Computed values

r2SCAN predicts that Al4BAs5 (R3m) has a wavenumber of the lowest-lying optical phonon at the Brillouin zone centre (negative if imaginary) of 55.02 1/cm.
WC predicts that ScPd2Ga intermetallic (P6_3/mmc, hexagonal) has a density of electronic states g(E) within roughly 0.2 eV on either side of the Fermi level of 0.635 states/eV per atom.